Calculated properties

HSE06+D3(BJ) gives MgBi2Te4 [R-3m] (+1.2% shear strain between [0001] and [1-100]) a lowest Γ-point phonon frequency excluding acoustic modes (imaginary reported as negative) of 32.54 cm⁻¹.

PET-OMat-S (machine-learned potential) predicts that TiRu₂PtAl₂ [Cmmm] has a lowest Γ-point phonon frequency excluding acoustic modes (imaginary reported as negative) of 114.1 cm⁻¹.